Simulation summary

GGA-PBEsol gives the (001) facet of ordered Sc$_{0.5}$In$_{0.5}$N (I4$_1$/amd) (4.5-Å-thick slab) an IP of 3.8 eV.